Compound, Symmetry, Method, Remark, Maximum spin magnetic moment on a single atom [μ_B]
spinel MnRh2O4, -, PBE+U, -, 4.560
rutile VO2, P42/mnm, PBE, doubtful, 0.833
KFeRuF6, Imma, PBE+U, -, 3.790
Rb2BaV4O12, P4/mmm, r²SCAN, -, 0.000